Simulation summary

| formula | space group | theory | arithmetic mean of the Voigt and Reuss shear moduli [GPa] | Hill Young's modulus E$_H$ [GPa] | ω$_{max}$(Γ) of the simulation cell [cm^-1] | Zn$_2$Hg$_2$SSe$_3$–Zn$_2$Hg$_2$TeSe$_3$ mixing energy (R3m endmembers as reference) [meV/atom] | ν$_{VRH}$ | isotropic aggregate V$_P$ [km/s] |
|---|---|---|---|---|---|---|---|---|
| Zn₄Hg₄TeSSe₆ | Pm | Stillinger-Weber (force field) | 23.99 | 63.79 | 396.6 | 2.164 | 0.329 | 3.699 |